Simulation summary

## gas-phase dissociative electron attachment e⁻ + MoCp2Br → MoCpBr⁻ + Cp
B2GP-PLYP-D3(BJ)//ωB97X-D3(BJ) results
remark: not checked against measurements
thermochemical threshold Eth(0 K): 2.88 eV

## molybdenum disilicide (MoSi₂) (space group I4/mmm), Sn dopant on a Mo site (SnMo)
LAK + defect scattering theory results
remark: not checked against measurements; only the initial slope, as a whole at.% may add far less; may not be converged with the cell's size
average residual resistivity per at.% over crystal directions, dilute limit: 417 μΩ cm per at.%

## C₂H₆ on an amorphous Al₂O₃ film surface with [OH] = 7.2 nm⁻², adsorbed as the whole molecule, 0.90 per square nanometre
rev-vdW-DF2//r2SCAN+rVV10 results
remark: not checked against measurements; one small patch, and a learned potential made the glass; the surface is metastable, as it has a lower form
E_slab+ads − E_slab − E_ads,free: -0.28 eV

## CF₂/α-quartz SiO₂(0001) (bare, Si–O–Si-terminated), adsorbed as the whole molecule, 0.70 per square nanometre
r2SCAN+rVV10 results
remark: not checked against measurements
E_slab+ads − E_slab − E_ads,free: -0.20 eV